formula  symmetry  case  measured  theory  remark  work function [eV]
NbP2Ta  Pmm2  (010) face, thickness t = 5.0 Å  -  r2SCAN  -  4.62
Co2NiSi6  I4/mmm  (100) face, thickness t = 5.6 Å  -  PBEsol  doubtful: the cells may differ in a second way, such as a distortion that only some of them made, so their differences needn't come from the stated change  4.87
Ge2IrPt  Pmn21  (100) face, thickness t = 5.5 Å  -  LDA  -  5.00
Ag2Pd  C2/m  (100) face, thickness t = 9.2 Å  -  PBEsol  -  4.81
CNTi2  Pmmn  (001) face, thickness t = 12.0 Å  -  PBE  -  3.76
MoNbW  Fmm2  (010) face, thickness t = 4.5 Å  -  PBE  -  4.65
NbO4W  Cmmm  (100) face, thickness t = 3.5 Å  -  LDA  -  6.08
HfSe2Te2Zr  Pm  2D slab, 2 layers thick  -  LDA  doubtful  5.19
MoPb2  P6222  (0001) face, thickness t = 12.6 Å  -  B3LYP  doubtful: the cell's symmetry or starting geometry may have kept it from a lower structure  3.90
Pt2SiSn  Pmn21  (100) face, thickness t = 7.2 Å  -  LDA  -  4.88
AsBiNi2  P-6m2  (11-20) face, thickness t = 7.6 Å  -  LDA  -  4.79
C5NTi6  C2/m  (010) face, thickness t = 13.5 Å  -  LDA  -  4.28
C54 Ge2Ti  Fddd  (001) face, thickness t = 6.6 Å  -  r2SCAN  -  4.17
AuYZn4  P6/mmm  (11-20) face, thickness t = 8.8 Å  -  r2SCAN+rVV10  -  4.06
Mn  Fm-3m  (001) face, thickness t = 10.5 Å  Mn (I-43m): work function 3.8 eV (photoelectric)  LDA  doubtful  4.97
Ni2Pt  P21/m  (010) face, thickness t = 4.0 Å  -  PBE  -  4.78
Hf2Si  I4/mcm  (101) face, thickness t = 10.0 Å  -  LDA  -  3.74
B1 CHf  -  (110) face, thickness t = 11.3 Å  CHf (Fm-3m): work function 3.4 eV  LDA  -  3.97
HfPtSi2  Pmc21  (010) face, thickness t = 13.6 Å  -  r2SCAN  -  3.52
NTi  -  (001) face, thickness t = 17.0 Å  NTi (Fm-3m): work function 4.7 eV  PBE  -  2.94
LiMg2  R32  (10-10) face, thickness t = 7.9 Å  -  PBE  -  3.45
SbSe4Ta  Cm  2D slab, 2 layers thick  -  PBE+D3(BJ)  -  5.37
NTa  -  slab model of the (10-10) surface, ~8 Å thick, outermost Ta replaced by W  -  PBE  -  4.50
Co2GeSi  P21  (100) face, thickness t = 9.1 Å  -  PBE  -  4.51
Ti  Fm-3m  (110) surface, 17.2 Å film  Ti (hcp, P63/mmc): work function 4.33 eV  PBE  -  3.07
GeSb2Te4  -  V_Sb[0] (site 1 of 2) in a sheet, 28-atom simulation cell  -  PBE  doubtful  5.16
HfSi2  -  slab model of the (110) surface, ~11 Å thick, outermost Hf replaced by Nb  -  PBEsol  -  3.82
Ca2Sn  Pnma  (001) face, thickness t = 19.2 Å  -  rev-vdW-DF2  -  3.39
Ni  -  slab model of the (0001) surface, ~8 Å thick, outermost Ni replaced by Cu  -  WC  -  5.14
YScN2  P4/nmm  (100) surface, 5.0 Å film  -  r2SCAN  -  2.97
Se4SnTa  P2/m  2D slab, layer count 1  -  optB88-vdW  -  5.59
Ge2Si4W3  C2/m  (010) face, thickness t = 6.8 Å  -  LDA  -  4.59